Calculated properties

When Zr₃SiO₈ (I4̄2m) is calculated with r2SCAN, the electronic permittivity by r2SCAN is 4.62.
When Fe₅CoB₂ (Pmn2₁) (start: PBEsol) is calculated with G0W0 from PBEsol, the lifetime of electrons at 2 eV by G0W0 from PBEsol is 2.9 fs, the inelastic mean free path of electrons at 2 eV by G0W0 from PBEsol is 0.6 nm, the lifetime of holes at 2 eV by G0W0 from PBEsol is 2.7 fs, the inelastic mean free path of holes at 2 eV by G0W0 from PBEsol is 0.2 nm, the inelastic mean free path of electrons at 5 eV by G0W0 from PBEsol is 0.4 nm and the ratio of majority to minority electrons' paths at 2 eV by G0W0 from PBEsol is 11.5.
When WMoIrB₂ (Imm2) is calculated with r²SCAN+rVV10, the volume is 11.2 Å³/atom.
We ran r2SCAN on ZnBe3O4 (I-42m) (temperature: 300, grain: 20) and found that its lattice thermal conductivity in its best direction at 300 K by the Boltzmann equation in r2SCAN is 40.78 W/(m K), its mean lattice thermal conductivity with one isotope of each element at 300 K by the Boltzmann equation in r2SCAN is 41.53 W/(m K), its share of the heat-carrying phonons' scattering that is by four-phonon collisions at 300 K by the Boltzmann equation in r2SCAN is 3.2 %, its free path beyond which half of the heat is carried at 300 K by the Boltzmann equation in r2SCAN is 139.3 nm, its lattice thermal conductivity along a at 300 K by the Boltzmann equation in r2SCAN is 38.77 W/(m K) and its lattice thermal conductivity along b at 300 K by the Boltzmann equation in r2SCAN is 38.77 W/(m K).
When YCo3O6 (C2/m) (temperature: 300) is calculated with Boltzmann equation in PET-MAD, on a structure that the potential relaxed and DFT didn't, the share of the lattice thermal conductivity that is tunnelling between modes at 300 K by the Boltzmann equation in a learned potential is 0.88 %, the share of the heat-carrying phonons' scattering that is by four-phonon collisions at 300 K by the Boltzmann equation in a learned potential is 4.2 %, the free path beyond which half of the heat is carried at 300 K by the Boltzmann equation in a learned potential is 29.4 nm, the lattice thermal conductivity along a at 300 K by the Boltzmann equation in a learned potential is 38.98 W/(m K), the lattice thermal conductivity along b at 300 K by the Boltzmann equation in a learned potential is 30.64 W/(m K) and the lattice thermal conductivity along c at 300 K by the Boltzmann equation in a learned potential is 14.57 W/(m K).
When AgInTe₂ (silver indium telluride) (Pna2₁) is calculated with HSE06, the theoretical least direct gap is 1.07 eV. In the lab, AgInTe2 (I-42d) shows a smallest direct gap of 1.12 eV (300 K, absorption).
When KBaPb₂Hf₂TiTaS₁₂ (P1̄) is calculated with HSE06, the theoretical band gap is 1.44 eV.
We ran HSE06 on Rb₂HgZn₂GeTe₆ (P2₁) and found that its theoretical band gap is 0.87 eV.
When Ba₃WO₆ (tribarium tungstate) (I4₁/a) is calculated with r²SCAN+U, the volume is 16.3 Å³/atom.
When B20 PdGa is calculated with r2SCAN, the phonon-limited resistivity at 300 K is 14.5 μΩ cm.
When SrW2O6 (C2/m) is calculated with Boltzmann equation in r²SCAN+U (remark: without scattering by spins), the ratio of the best direction's lattice thermal conductivity to the worst's at 300 K by the Boltzmann equation in r2SCAN+U is 1.93, the lattice thermal conductivity in its worst direction at 300 K by the Boltzmann equation in r2SCAN+U is 3.01 W/(m K) and the mean lattice thermal conductivity in r2SCAN+U at 300 K is 4.70 W/(m K).
We ran r2SCAN on CsHgSbTe₃ (P2₁/c) and found that its energy of formation is -0.53 eV/atom.
When a (111)-oriented NaBi₂SbO₆ surface (Pa3̄) is calculated with r²SCAN+U, the surface energy is 0.83 J/m2.
When AsS2 (P21) is calculated with HSE06, the theoretical band gap is 2.06 eV.
We ran r2SCAN on a (011̄2)-oriented FeCoAl surface (P3m1) and found that its surface energy is 2.17 J/m2.
We ran r²SCAN, from the optical spectrum on Na4Li2GeSbS2 (I4/mmm) (wavelength: 633, thickness: 10) and found that its plasma energy of the free electrons is 4.72 eV.
We ran r2SCAN on the (100) face of TlPO₃ (thallium metaphosphate) (P4̄2₁c) and found that its surface energy is 0.18 J/m2.
We ran Boltzmann equation in PET-MAD, on a structure that the potential relaxed and DFT didn't on LiBC (lithium borocarbide) (P6₃/mmc) (temperature: 300) and found that its mean lattice thermal conductivity at 300 K by the Boltzmann equation in a learned potential is 77.12 W/(m K), its lattice thermal conductivity in its best direction at 300 K by the Boltzmann equation in a learned potential is 106.21 W/(m K), its lattice thermal conductivity in its worst direction at 300 K by the Boltzmann equation in a learned potential is 18.94 W/(m K), its ratio of the best direction's lattice thermal conductivity to the worst's at 300 K by the Boltzmann equation in a learned potential is 5.61, its mean lattice thermal conductivity with one isotope of each element at 300 K by the Boltzmann equation in a learned potential is 86.33 W/(m K) and its mean width of the phonons, as a share of their frequency, at 300 K by the Boltzmann equation in a learned potential is 0.90 %.
When HfSiOTe₃ (Cmmm) is calculated with HSE06, the theoretical band gap is 0.90 eV.
We ran r2SCAN on MgF₂ (magnesium fluoride) (Pa3̄) and found that its bulk modulus is 116 GPa. Measurements on it find a bulk modulus of 123 GPa (PdF2 type).
When NaTl₂Cl₃ (Cmmm) is calculated with r2SCAN, the energy of formation is -1.46 eV/atom.
We ran r2SCAN on LiMg₂AlS₄ (I4̄2m) and found that its theoretical band gap is 4.19 eV.
When CoNiSi4 (P4/mmm) is calculated with PBEsol, the net moment is 0.00 μB/atom.
We ran Meep, on r²SCAN+U with the gap of HSE06 on Cu3TiO4 (C2/m) and found that its wire-grid extinction ratio at 193 nm is 32.9 dB and its wire-grid transmittance at 193 nm is 28 %.